DFT results

gaseous AsF3⁻, doublet, anion of: arsenic trifluoride | ωB97X-D3(BJ) | shortest As-F distance (center to ligand): 1.773 Å | longest As-F distance (center to ligand): 1.923 Å | smallest F-As-F angle: 86 degrees | largest F-As-F angle: 172 degrees
cyclo-CCCCH(O)CH adsorbed on Ru(101̄5) | optB88-vdW//rev-vdW-DF2 (remark: the same calculation in rev-vdW-DF2 missed its lab check) | formation energy (against H2O(g), CH4(g) and H2(g)): 5.85 eV
low-density amorphous InGaZnO₄ (5.24 g/cm³), O atom (of a hydroxyl; neighbours In at 2.12 Å (which has 5 O), Zn at 2.19 Å (5 O), In at 2.32 Å (5 O); H at 0.967 Å; 0.97 Å from the defect) at interstitial H (charge -1; as a hydroxyl; nearest metals Zn at 2.4 Å, In at 2.7 Å, Zn at 2.8 Å, In at 2.9 Å and In at 2.9 Å) | r²SCAN (remark: not checked against measurements; a learned potential made the glass; it may ionize in a larger cell; metals trap two of the electrons, and in HSE06 such forms are almost never as stable as charge +1; without the cell's charged background, about 0.2 eV higher per unit of positive charge; with the core hole its sign may differ) | initial-state O 1s binding-energy shift (relative to its element's mean in the defect-free film): 0.72 eV | initial-state O 1s binding-energy shift (relative to the same atom without the defect): 0.85 eV
amorphous SiO₂ with a surface OH density of 4.1 nm⁻², surface O atom (bonded to Si, and to Si of the adsorbate; accepting an H bond from O; 1.1 Å below the adsorbate-free surface's top heavy atom) beside reacted SiCl2 (inserted into a surface Si-O bond), coverage = 0.69/nm2 | r2SCAN on r2SCAN+rVV10 geometries (remark: one small patch, and a learned potential made the glass; the surface is metastable, as it has a lower form; other products may be lower) | Bader charge of O (ground state): -1.62 e | Bader charge of O (with the core hole, counting its charge): -0.92 e
SiIOC(CH₃)(CHC(CH₃)(O)) on an IrSi(011) surface with an outermost Si layer (Miller indices for b < a < c) | rev-vdW-DF2 | net Bader charge on the adsorbate: -0.62 e | work function change on adsorption (one adsorbate per 1.57 nm²): -0.21 eV | highest harmonic wavenumber of the adsorbate: 3061 cm-1
hydroxylated alpha-Al₂O₃ (0001) carrying 15.3 × 10¹⁴ bridging OH/cm², band of the symmetric C-H stretch of CH3 bonded to Si (3 modes per cell) at the reacting site after the step O-H* + SiMe3Cl → O-SiMe3* + HCl, in-plane cell area of 1.4 nm² | r2SCAN+rVV10 (remark: such values missed their lab check in r2SCAN+rVV10; the product may have lower forms) | harmonic wavenumber of the band's lowest mode: 2994 cm-1 | harmonic wavenumber of the band's highest mode: 3011 cm-1 | harmonic wavenumber (as seen by a field normal to the surface): 3010 cm-1 | harmonic wavenumber (as seen by a field parallel to the surface): 3000 cm-1
polar Pca2₁ phase of ZrO₂ with 6.25 cat.% Er and compensating vacancies on 1.56% of O sites, (001) thin film under +2% biaxial strain, one quasirandom Zr₃₀Er₂O₆₃ supercell | LDA (remark: not checked against measurements) | lattice constant a: 5.324 Å | lattice constant b: 5.131 Å | lattice constant c: 4.990 Å
amorphous InGaZnO_x (In/Ga/Zn molar ratio 3/1/2), O atom (bonded to 1 In and 2 Ga; 2.91 Å from the defect) at an O vacancy (charge +2; the missing O was bonded to 1 In, 1 Ga and 2 Zn; nearest metals Zn at 2.3 Å, In at 2.7 Å, Zn at 2.7 Å, Ga at 2.9 Å and Ga at 3.3 Å) | LAK on r2SCAN geometries (remark: such values missed their lab check; a learned potential made the glass) | quadrupole coupling C_Q of ¹⁷O: 4.56 MHz
bixbyite In2O3 [Ia-3], F on O's site next to Ga on In's site, charge +1, on the In site with 6 O at 2.13 to 2.23 Å, atom: Ga with 5 O at 1.90 to 2.09 Å, part of the defect | r2SCAN ΔSCF (remark: such values missed their lab check, which had only other elements) | core-level Ga 2p binding-energy shift (relative to Ga on In's site at charge 0): 0.56 eV | initial-state part of the Ga 2p shift (relative to Ga on In's site at charge 0): 0.58 eV | final-state (screening) part of the Ga 2p shift (relative to Ga on In's site at charge 0): -0.02 eV
ZnTe [F-43m], 30° Shockley partial, Burgers vector 1/6⟨112⟩, line along ⟨110⟩, glide plane (111), core structure: glide set, unreconstructed, dipole array with cores 20 Å apart | r²SCAN (remark: not checked against measurements) | core energy (core radius b, mean of the Te and Zn cores): 0.124 eV/Å | line energy (core, elastic and stacking fault parts, mean of the Te and Zn cores): 0.286 eV/Å | prelogarithmic elastic factor: 0.082 eV/Å | excess volume per unit length (mean of the Te and Zn cores): 1.9 Å³/Å
Al adatom on a free-standing GaS monolayer containing a single top-layer S vacancy | r2SCAN+rVV10 (remark: this method missed its lab check) | energy relative to the free atom (at the transition state for passing through): -0.22 eV | energy relative to bulk Al (at the transition state for passing through): 3.51 eV | energy relative to an adatom on the pristine sheet (at the transition state for passing through): 0.58 eV
nonpolar orthorhombic Pbcn polymorph of HfO₂ at an Ca cation fraction of 3.12% and a compensating O-vacancy site fraction of 1.56%, film constrained in plane to the (001) net of the polar phase, biaxially strained by -3%, own lowest-energy orientation, alloy modeled by one Hf₃₁CaO₆₃ SQS | HSE06 on r2SCAN+rVV10 geometries (remark: not checked against measurements) | energy relative to the polar Pca21 film: -49.8 meV per formula unit